Simulation summary

NaLi2AgI4 (I-42m, #121), (100) face, film 16.5 angstroms in thickness
functional: DFT (LDA)
electron affinity: 3.37 eV

GeSiS3 (P21/c, #14), two-dimensional structure, layer number N = 1
functional: rVV10
ionization potential: 5.97 eV

MgYAuAg (F-43m, #216)
functional: DFT (PBEsol)
volume: 20.2 Å³ per atom

SrS3 (Aea2), (010) surface, 4.0 Å film
functional: hybrid DFT (HSE06)
mean distance to the nearest neighbour: 2.304 Å
distance between the film's outermost nuclei: 2.579 Å
shortest distance between two atoms: 2.078 Å

CaAuAs (P-6m2, #187), (11-20) face, film 19.5 angstroms in thickness
functional: r²SCAN+rVV10+SOC
density of states within about 0.2 eV of the Fermi level: 0.229 states/eV per atom

K6Pt3Ge2C16N18 (C2/m, #12), middle impurity pair
functional: N12
remark: doubtful: it includes the strain energy of another functional's geometry
interaction energy of the pair (negative for attraction): -2.860 eV

Ag2CdGeTe3S (P1)
functional: DFT (PBEsol)
volume: 28.7 Å³ per atom

HfCoP (Pnma, #62), neutral P monovacancy (VP), pure-element reservoirs, 24-atom supercell
functional: DFT (PBEsol)
remark: doubtful: it includes the strain energy of another functional's geometry
defect formation energy: 4.76 eV

Te3Se4 (C2/m, #12), neutral Se-on-Te antisite defect (SeTe) (site 1 of 2), 35-site supercell, μ_Te at the Te-rich limit
functional: r²SCAN+D3(BJ)-ATM
remark: doubtful: it includes the strain energy of another functional's geometry
defect formation energy: 0.09 eV

InSn5 (Cmmm), (010) surface, 14.4 Å film
functional: DFT (r2SCAN)
remark: doubtful
surface energy: 0.36 J/m²

Ga4Al2PAs5 (Pm, #6), neutral As monovacancy (VAs) (site 5 of 5), calculated in a cell of 24 atoms
functional: mBEEF
net spin moment of the cell: 0.924 μB
largest spin moment on one atom: 0.104 μB

Sr2Ga3 (Fdd2, #43), (100) face, film 15.6 angstroms in thickness
functional: DFT (PBEsol)
density of states within about 0.2 eV of the Fermi level: 0.633 states/eV per atom

V11Fe (Immm), (001) surface, 6.2 Å film
functional: DFT (PBEsol)
surface energy: 2.94 J/m²

GaAlBSb3 (Cm, #8)
functional: BEEF-vdW
remark: doubtful: it includes the strain energy of another functional's geometry
energy of formation: 0.15 eV per atom

VNCl4 (P-1, #2), Si on the N site (Si_{N}), substituted fraction x = 1/6
functional: TASK
net spin moment of the cell: 3 μB
largest spin moment on one atom: 2.170 μB

Y5As3 (P-31m, #162), Pb on the As site (PbAs), substituted fraction x = 1/18
functional: vdW-DF3-opt1
density of states within about 0.4 eV of the Fermi level: 0.738 states/eV per atom

PtB (P-3m1, #164), (10-10) face, film 13.3 angstroms in thickness
functional: hybrid DFT (HSE06)
remark: doubtful
work function: 5.53 eV

Ta3NbW2Ru2 (Pmm2, #25), neutral Nb-on-W antisite defect (NbW), pure-element reservoirs, 32-atom supercell
functional: DFT (r2SCAN)
defect formation energy: 0.14 eV

RhSn4 (Ccce, #68)
functional: DFT (PBEsol)
remark: without LO-TO splitting
top optical phonon: 188 cm⁻¹

ZnBi2MnO6 (R3), neutral Zn-on-Bi antisite (site 1 of 2), 30-atom cell
functional: GW (G0W0 from r²SCAN)
computed widest gap near the Fermi level: 1.093 eV
computed gap between filled and empty levels: 1.093 eV

SrAuBi2, (100) thin film, thickness t ≈ 7 Å (ordered-cell indices), Eu substitution at the outermost Sr sites
functional: DFT (r2SCAN)
work function: 3.79 eV

YHOSe (P21/m), (100) surface, 15.4 Å film
functional: hybrid DFT (HSE06)
computed smallest direct gap: 3.638 eV

Cd2HgZn3Se6 (Cm, #8), neutral Se monovacancy (VSe) (next to 2 Cd and 2 Zn), pure-element reservoirs, 36-atom supercell
functional: hybrid DFT (HSE06)
defect formation energy: 2.86 eV

HfTaVC2 (R3m, #160), (11-20) face, film 7.8 angstroms in thickness
functional: r²SCAN+D3(BJ)-ATM
density of states within about 0.2 eV of the Fermi level: 0.509 states/eV per atom

Nb3W2Mo2 (R-3m, #166), (10-11) face, film 3.8 angstroms in thickness
functional: PET-OMAD-S (machine-learned potential)
surface energy: 3.26 J/m²

Ba3ZnInGe2 (C2/c, #15)
functional: PET-MAD-S 1.6 (machine-learned potential)
shear modulus (Hill average): 19.72 GPa
Young's modulus (Hill average): 49.70 GPa
highest zone-centre vibration of the computed cell: 183.3 cm⁻¹
energy of mixing from Ba3Zn2Ge2 and Ba3In2Ge2 in the Immm structure: -12.49 meV/atom
Poisson's ratio (Hill average): 0.261
longitudinal speed of sound in a polycrystal: 3.368 km/s

ZrSnMoSe6 (P-31c, #163)
functional: HSEsol
computed band gap: 0.00 eV

Ti3In, (001) thin film, film thickness ca. 10 Å, Miller–Bravais indices {10-10} in the hexagonal parent, Tl substitution at the outermost In positions
functional: DFT (PBEsol)
work function: 4.07 eV

Rb2O (R-3m)
functional: AM05
computed band gap: 0.34 eV

La4Ti3O12 (R-3, #148), Cd on the La site (CdLa) (6-fold site), substituted fraction x = 1/8
functional: optPBE-vdW
net spin moment of the cell: 0.946 μB
largest spin moment on one atom: 0.060 μB

NbSn2S6 (C2/m, #12), two-dimensional structure, layer number N = 1
functional: DFT (LDA)
density of states within about 0.2 eV of the Fermi level: 0.210 states/eV per atom

Cs3LaI6 (P42/m, #84), Rb on the Cs site (RbCs) (next to 2 Cs and 8 I), substituted fraction x = 1/12
functional: hybrid DFT (HSE06)
computed widest gap near the Fermi level: 4.352 eV
computed gap between filled and empty levels: 4.352 eV